* dissociative ionization of gaseous W(CO)5 to W(CO)4⁺ + CO + 2e⁻ by electron impact: PBE0-D3(BJ)//ωB97X-D3(BJ) (remark: not checked against measurements) thermochemical threshold Eth(0 K) 10.25 eV
* gas-phase ion-pair formation e⁻ + IrMe3 → IrMe2⁺ + CH3⁻ + e⁻: B2GP-PLYP-D3(BJ)//ωB97X-D3(BJ) (remark: not checked against measurements; includes a large, rough spin-orbit shift) thermochemical threshold Eth(0 K) 10.67 eV